DFT results

We ran DFT-r2SCAN on Sc$_{2}$MgMnC in P4/mmm and found that its Sc 3d orbital occupancy per atom is 2.0, its barycentre of the filled part of the Sc 3d band referenced to the Fermi energy is -1.59 eV, its Mn 3d orbital occupancy per atom is 5.6, its barycentre of the filled part of the Mn 3d band referenced to the Fermi energy is -2.73 eV, its C 2p orbital occupancy per atom is 3.6 and its barycentre of the filled part of the C 2p band referenced to the Fermi energy is -3.02 eV.
We ran DFT-r2SCAN on Fe2Co3Pt in P-1 and found that its mean atoms-in-molecules (AIM) charge on Fe is 0.36 e, its mean atoms-in-molecules (AIM) charge on Co is 0.11 e and its mean atoms-in-molecules (AIM) charge on Pt is -1.05 e.
When LaScAgGa in F$\bar{4}$3m is calculated with DFT-r2SCAN, the reflectivity at 450 nm is 48 %, the reflectivity at 550 nm is 42 %, the reflectivity at 633 nm is 50 % and the reflectivity at 650 nm is 52 %.
When BiV2O6 in P-1 is calculated with r²SCAN+U, the elastic stiffness constant C$_{24}$ is 11.6 GPa, the elastic stiffness constant C$_{25}$ is 15.3 GPa, the elastic stiffness constant C$_{26}$ is -15.6 GPa, the elastic stiffness constant C$_{34}$ is 12.3 GPa, the elastic stiffness constant C$_{35}$ is -24.0 GPa and the elastic stiffness constant C$_{36}$ is -17.1 GPa.
We ran DFT-r2SCAN on 193Ir Mössbauer spectroscopy of Ca$_{2}$VIr$_{3}$ in P6$_{3}$/mmc and found that its δ$_{IS}$ (Ir, rel. to Ir metal) is 1.57 mm/s.
When KCuCl$_{4}$ in P2$_{1}$/c is calculated with DFT-HSE06, the calculated VBM–CBM gap is 1.93 eV.
We ran DFT-r2SCAN on SrHAsO$_{4}$ in P2/c and found that its electron DOS effective mass is 0.46 mₑ, its effective density of states at the conduction band edge at room temperature is 7.9e+18 cm⁻³, its gap to the next-higher conduction band is 2.32 eV, its hole mass is 4.5 mₑ, its density of states effective mass of holes is 10 mₑ and its N$_{v}$ at room temperature is 8.3e+20 cm⁻³.
When BaLaNiSe$_{3}$ in Cmcm is calculated with r²SCAN+rVV10, the maximum spin moment within an atomic sphere is 0.87 Bohr magnetons.